{"compound": "LaBiSc2O6", "space_group": "P-3m1", "method": "SevenNet-0 (machine-learned potential)", "stiffness matrix element C44 [GPa]": 63.86, "ν (Hill average)": 0.338, "longitudinal wave speed c_L in a polycrystal [km s⁻¹]": 6.015, "transverse sound velocity v_t of the polycrystalline aggregate [km s⁻¹]": 2.976, "Debye temperature from elastic wave velocities [K]": 402.0}
{"compound": "wurtzite CdO", "space_group": "P6_3mc", "method": "PBEsol", "stiffness matrix element C44 [GPa]": 17.86, "ν (Hill average)": 0.425, "longitudinal wave speed c_L in a polycrystal [km s⁻¹]": 4.362, "transverse sound velocity v_t of the polycrystalline aggregate [km s⁻¹]": 1.577, "Debye temperature from elastic wave velocities [K]": 210.3, "experiment": "CdO (cubic, Fm-3m): Debye temperature 415 K"}
{"compound": "GdHf2Ge2", "space_group": "I4/mmm", "method": "PET-OMat-S (machine-learned potential)", "stiffness matrix element C44 [GPa]": 49.81, "ν (Hill average)": 0.324, "longitudinal wave speed c_L in a polycrystal [km s⁻¹]": 3.679, "transverse sound velocity v_t of the polycrystalline aggregate [km s⁻¹]": 1.877, "Debye temperature from elastic wave velocities [K]": 224.2}
{"compound": "cadmium zinc sulfide CdZnS2", "space_group": "R3m", "method": "PET-OMat-S (machine-learned potential)", "stiffness matrix element C44 [GPa]": 21.00, "ν (Hill average)": 0.321, "longitudinal wave speed c_L in a polycrystal [km s⁻¹]": 4.561, "transverse sound velocity v_t of the polycrystalline aggregate [km s⁻¹]": 2.344, "Debye temperature from elastic wave velocities [K]": 274.5}
{"compound": "ScInN2", "space_group": "P3m1", "method": "PET-MAD-S 1.6 (machine-learned potential)", "stiffness matrix element C44 [GPa]": 53.79}
{"compound": "HgBiO2", "space_group": "P63/mmc", "method": "SevenNet-l3i5 (machine-learned potential)", "stiffness matrix element C44 [GPa]": 7.95}
{"compound": "tungsten molybdenum carbide W2MoC3", "space_group": "P-6m2", "method": "PET-OMat-S (machine-learned potential)", "stiffness matrix element C44 [GPa]": 237.1, "ν (Hill average)": 0.220, "longitudinal wave speed c_L in a polycrystal [km s⁻¹]": 7.311, "transverse sound velocity v_t of the polycrystalline aggregate [km s⁻¹]": 4.382, "Debye temperature from elastic wave velocities [K]": 658.8}
{"compound": "lead zinc iodide PbZn2I6", "space_group": "R3m", "method": "MACE-MPA-0+D3(BJ) (machine-learned potential)", "stiffness matrix element C44 [GPa]": 7.37, "ν (Hill average)": 0.299}
{"compound": "cadmium zinc telluride CdZn3Te4", "space_group": "P3m1", "method": "Stillinger-Weber (force field)", "stiffness matrix element C44 [GPa]": 17.23}
{"compound": "Sn", "space_group": "I4/mmm", "method": "PBE", "remark": "doubtful", "stiffness matrix element C44 [GPa]": 16.50, "ν (Hill average)": 0.280, "Vickers hardness predicted by an empirical model [GPa]": 2.502, "longitudinal wave speed c_L in a polycrystal [km s⁻¹]": 3.294, "transverse sound velocity v_t of the polycrystalline aggregate [km s⁻¹]": 1.821, "Debye temperature from elastic wave velocities [K]": 177.4, "experiment": "Sn (I41/amd): Poisson's ratio 0.342, transverse speed of sound 1.7 km/s (isotropic); Sn (body-centred tetragonal, I41/amd): Knoop hardness 7 kgf/mm², or 0.069 GPa; Sn (phase not stated): longitudinal speed of sound 3.32 km/s (plate (bulk) velocity), Debye temperature 195 K (calorimetric, low temperature)"}
{"compound": "In2MgGeO6", "space_group": "P-6m2", "method": "MACE-MPA-0 (machine-learned potential)", "stiffness matrix element C44 [GPa]": 70.28}
{"compound": "In3GaSe2S2", "space_group": "P3m1", "method": "PET-OMat-S+D3(BJ) (machine-learned potential)", "stiffness matrix element C44 [GPa]": 9.43, "ν (Hill average)": 0.268}
{"compound": "HgSiO3", "space_group": "R32", "method": "SevenNet-l3i5 (machine-learned potential)", "stiffness matrix element C44 [GPa]": 29.55, "ν (Hill average)": 0.443}
{"compound": "NaTl-type LiZn", "space_group": "Fd-3m", "method": "PBEsol", "stiffness matrix element C44 [GPa]": 52.37, "melting temperature [K]": 717.4, "ν (Hill average)": 0.242, "longitudinal wave speed c_L in a polycrystal [km s⁻¹]": 4.542, "transverse sound velocity v_t of the polycrystalline aggregate [km s⁻¹]": 2.650, "Debye temperature from elastic wave velocities [K]": 363.9}
{"compound": "MoAg", "space_group": "P4/mmm", "method": "PBEsol", "stiffness matrix element C44 [GPa]": 101.2}
{"compound": "V3PdCd8", "space_group": "P4/mmm", "method": "MACE-MPA-0 (machine-learned potential)", "remark": "not the ground state", "stiffness matrix element C44 [GPa]": 38.06}